Computed values

With PET-OMat-S (machine-learned potential), we obtain for cubic PtAlSn (F4̄3m) a longitudinal speed of sound in a polycrystal of 3.750 km/s, a transverse speed of sound in a polycrystal of 1.450 km/s and an elastic Debye temperature of 179.8 K.
With r2SCAN meta-GGA, we obtain for monoclinic Ag₂In₂TeSe₃ (C2) a hole mass (harmonic mean over directions) of 0.157 m_e.